Simulation summary

1. AgLa$_2$NiSb$_2$ (P-6m2): DFT-PBEsol D(E) averaged from about 0.2 eV below to about 0.2 eV above E$_F$ 0.924 states/eV per atom, VRH shear modulus G 31.73 GPa, Hill-averaged Young's modulus 84.01 GPa, elastic stiffness c11 143.5 GPa, elastic stiffness c12 86.71 GPa, elastic stiffness c13 56.12 GPa
2. AlMoZn$_2$ (P4/mmm), [100], [001] shear strain component = +4.5%: HISS D(E) averaged from about 0.2 eV below to about 0.2 eV above E$_F$ 0.332 states/eV per atom, mean carrier speed at the Fermi energy 5.997 10⁵ m/s, elastic strain energy 11.16 meV/atom, σ$_{shear}$ 5.581 GPa
3. AlCNbTi (P6$_3$mc): DFT-r2SCAN crystallographic density D$_x$ 5.270 g/cm^3, mean distance to the closest neighbouring atom 2.317 Å, lattice constant a 3.067 Å, unit-cell parameter c 13.90 Å, shortest interatomic distance involving Al 2.873 Å
4. Cd2HgZn3O6 (P3m1), on the lattice of Mg2HgZn3O6: DFT-HSE06 calculated band gap E$_g$ 0.4 eV
5. CoNbTi$_4$ (P4/mmm), [001], [100] shear strain component = +6.75%: HSEsol calculated band gap E$_g$ 0.0 eV
6. Bi$_2$OSr$_4$ (I4mm): DFT-r2SCAN V/N 32 Å3/atom
7. Ta4NbTiC3 (P3m1): r2SCAN+SOC (remark: doubtful: the k-mesh, or the interpolation on it, may be too coarse) D(E) averaged from about 0.2 eV below to about 0.2 eV above E$_F$ 0.409 states/eV per atom
8. P$_4$V (C2/m): PET-OMat-S (machine-learned potential) V/N 16 Å3/atom